First-principles data

Crystal  Symmetry  Functional  Remark  Bulk modulus [GPa]
Rb2MnF5  P4/mmm  DFT-PBEsol  not the ground state  23
Co4FePtNi12  P-1  EAM (force field)  -  182
LuBiO4  P2/c  DFT-PBEsol  -  142
HfNb4MoN6  R3  DFT-PBEsol  -  335
Mg4La2NiAu  Amm2  MACE-MPA-0 (machine-learned potential)  -  52
TiIrP  P-62m  PET-OMat-S (machine-learned potential)  -  215
Co3IrGa4  Pmmm  PET-OMat-S (machine-learned potential)  -  179
Au2Bi3  P63/mmc  DFT-PBEsol  -  81
AlHfNbO6  P42nm  MACE-MPA-0 (machine-learned potential)  -  198
Y4BiTe3  Cmmm  DFT-PBEsol  -  66
MoIr4Rh2Ga  P4/mmm  DFT-HSE06  -  322
Hf2Pt2AlSb  I-42d  PET-OMat-S (machine-learned potential)  -  147
Pt4Zn3Ga  I4/mmm  PET-OMat-S (machine-learned potential)  -  174
MgZrCo  Cmcm  DFT-PBEsol  -  75
Sn3SiGe  Imma  PET-OMAD-S (machine-learned potential)  -  50
YZrTiNi9  R3m  DFT-r2SCAN  -  181
KLi2Sb  Pmmn  DFT-r2SCAN  -  18
NbMo4WCN5  Pm  PET-MAD-S 1.6 (machine-learned potential)  -  262
BeZn2Te3  P3m1  DFT-HSE06  -  51
Fe13CoIr2  P4/mmm  DFT-PBEsol  -  204
Mg2Cd2HgSeTe4  Cm  DFT-PBEsol  -  40
Ag4Ge2S4TeSe  Cm  PET-OMat-S (machine-learned potential)  -  47
Ca2Pd9Sb4  P-3m1  DFT-PBEsol  -  106
MgCd3S4  P-43m  PBEsol0  -  65